At the r2SCAN with spin-orbit coupling level, zinc-blende Sn0.5Ge0.5 shows an E_inv (r2SCAN, negative for inverted bands) of -0.53 eV.
According to r2SCAN with independent particles and HSE06's gap, at long wavelengths, Ti(SeO3)2 (P2_1/c, No. 14) (gap: HSE06, wavelength: 589, thickness: 500) has a zero-frequency IPA refractive index n(0) of 2.034 and an IPA birefringence Δn(0) in the static limit of 0.188.
At the HSE06 with spin-orbit coupling level, Li3Pd4Sb (I4/mmm) shows a HSE06 energy separation between the Fermi level and the nearest Weyl or Dirac point of 0.73 eV, a reciprocal-space spacing of the Weyl points (WPs) closest to the Fermi level with the HSE06 hybrid functional of 0.00 Å⁻¹, a min. Eg on a sphere around the nearest Weyl/Dirac node (HSE06) of 0.005 eV and a log10 conduction-band electron density (cm⁻³, HSE06, T = 300 K) of 21.6.
According to r²SCAN, Ni2ZnAl (Fm-3m, No. 225) has a root mean square Fermi velocity of 6.78 10⁵ m/s, an unscreened plasma frequency along a of 7.16 eV, an ωp,b of 7.16 eV and a Drude plasma frequency for E ∥ c of 7.16 eV.
According to r2SCAN+U+rVV10, rhombohedral BiFeO3 has a shear elastic modulus of 50 GPa and a Young's modulus (Y) of 132 GPa.
At the Boltzmann equation in r2SCAN level, Sr3(BO3)As (P6_3/mmc, No. 194) shows a r2SCAN BTE coherent share of κ_lat at 300 K of 5.09 %, a κph anisotropy (most conductive over least conductive direction) at T = 300 K in r2SCAN of 1.16, a lattice thermal conductivity along the least conductive direction at 300 K (r2SCAN) of 2.56 W/mK, a mean relative phonon linewidth at 300 K (r2SCAN) of 2.2 % and an average lattice thermal conductivity at 300 K from the Boltzmann transport equation with r2SCAN of 2.83 W/mK.
At the r2SCAN+U level, GdFeO3-type YTiO3 (remark: without scattering by spins) shows a lattice thermal conductivity along the a axis at 300 K from the Boltzmann transport equation with r2SCAN+U of 6.33 W/mK, a lattice contribution to the thermal conductivity along b at 300 K (Peierls–Boltzmann equation, r2SCAN with a Hubbard U correction) of 5.81 W/mK, a phonon thermal conductivity in the c direction at 300 K from the BTE with r2SCAN+U force constants of 5.96 W/mK, a largest principal value of the r2SCAN+U BTE lattice thermal conductivity tensor at 300 K of 6.33 W/mK and an average lattice thermal conductivity of the isotopically pure crystal at 300 K (BTE, r2SCAN+U) of 6.06 W/mK.
At the r²SCAN level, the (210) surface plane of ScNiGe (Pnma, No. 62) (NSP calculation) shows a work function of 4.2 eV.